Computed values

* ReErB4 (Pbam): DFT-r2SCAN mean atomic volume 10 Å3/atom
* cubic MgS(100)/cubic GaAs(100) stack: r2SCAN+rVV10 with HSE06 band edges band offset VBM(film) − VBM(substrate) -2.19 eV, band offset CBM(film) − CBM(substrate) 0.343 eV
* orthorhombic MgGeN2(010)/4H SiC(11-20) stack: r2SCAN+rVV10 with HSE06 band edges band offset VBM(film) − VBM(substrate) -1.73 eV, band offset CBM(film) − CBM(substrate) -0.711 eV
* rhombohedral Al2O3(01-12)/SiO2(001) (I-42d) stack: r2SCAN+rVV10 with HSE06 band edges band offset VBM(film) − VBM(substrate) 0.985 eV, band offset CBM(film) − CBM(substrate) 1.35 eV
* Mg2Sc6O (Fm-3m): DFT-PBEsol net magnetic moment μ 0.0 Bohr magnetons per atom
* P63/mmc MoS2(0001) on Pnma MoO3(100): r2SCAN+rVV10 interfacial work of separation 0.230 J/m2, minimum distance across the interface d_min 3.13 angstrom, interfacial dipole shift -1.02 eV
* face-centered cubic Al(111) grown on cubic GaP(111)B, coincidence cell 2: r2SCAN+rVV10 minimum distance across the interface d_min 2.45 angstrom, interfacial dipole shift -0.281 eV
* In0.625Ga0.375As/In0.0625Al0.5625Ga0.375As on In0.375Al0.625As(001): HSE06 with spin–orbit coupling band offset CBM(second layer) − CBM(first layer) 0.815 eV, band offset VBM(first layer) − VBM(second layer) 0.282 eV, calculated band gap of the first layer 0.557 eV, calculated band gap of the second layer 1.65 eV
* cubic KCl(110) grown on rhombohedral RbLaO2(10-14), coincidence cell 2: r2SCAN+rVV10 interfacial work of separation 0.367 J/m2, minimum distance across the interface d_min 2.70 angstrom, interfacial dipole shift 0.666 eV
* F-43m ZnSe(110) on Fm-3m BaO(100), fit 2: r2SCAN+rVV10 with HSE06 band edges band offset VBM(film) − VBM(substrate) 0.670 eV, band offset CBM(film) − CBM(substrate) -0.215 eV
* Ga2Y (P42/mmc): DFT-r2SCAN bulk elastic modulus 84 GPa
* single-layer PdSe2/Re(0001): r2SCAN+rVV10 with HSE06 band edges (remark: the sheet didn't stay whole; this method failed a lab check: a barrier's change between two contacts, against spectra) electron injection barrier 1.31 eV, hole injection barrier 0.939 eV